Computed values

Task: estimate the r²SCAN+rVV10 result for BiInS3 in P21/m.
Answer: largest principal value of the r2SCAN BTE lattice thermal conductivity tensor at 300 K 2.37 W m-1 K-1